Calculated properties

According to r2SCAN meta-GGA, MnAlOsO6 in P-421m has a largest atomic magnetic moment of 2.39 μB, a saturation magnetic polarisation Js of 0.00 T and an energy of the lowest non-ferromagnetic order relative to the ferromagnetic state of -121 meV per magnetic atom.

According to r2SCAN meta-GGA, CaFeIn3O4 in #8 has a largest atomic magnetic moment of 2.89 μB and an absolute value of the spin polarization at EF of 32 %.

At the r2SCAN meta-GGA level, MnN3Nb2 in #29 shows a largest atomic magnetic moment of 3.38 μB, a saturation magnetic polarisation Js of 0.00 T, an absolute value of the spin polarization at EF of 0.00 % and an energy of the lowest non-ferromagnetic order relative to the ferromagnetic state of -158 meV per magnetic atom.

According to r2SCAN+rVV10, V2OF2 in P-3m1 has a largest atomic magnetic moment of 2.11 μB, a saturation magnetic polarisation Js of 0.00 T and an energy of the lowest non-ferromagnetic order relative to the ferromagnetic state of -283 meV per magnetic atom.

At the r2SCAN meta-GGA level, Cr8B in P63mc shows a largest atomic magnetic moment of 2.54 μB and a saturation magnetic polarisation Js of 0.00 T.

At the r2SCAN meta-GGA level, InN4NbW in #156 shows a largest atomic magnetic moment of 0.08 μB, a saturation magnetic polarisation Js of 0.01 T, an absolute value of the spin polarization at EF of 56 % and an energy of the lowest non-ferromagnetic order relative to the ferromagnetic state of 6 meV per magnetic atom.

At the r2SCAN meta-GGA level, TiTa2Fe4IrSn3 in I-4m2 shows a largest atomic magnetic moment of 2.04 μB, a saturation magnetic polarisation Js of 0.00 T and an absolute value of the spin polarization at EF of 0.00 %.

At the r2SCAN meta-GGA level, α-MnMoO4 shows a largest atomic magnetic moment of 4.07 μB, a saturation magnetic polarisation Js of 0.00 T and an energy of the lowest non-ferromagnetic order relative to the ferromagnetic state of -13 meV per magnetic atom.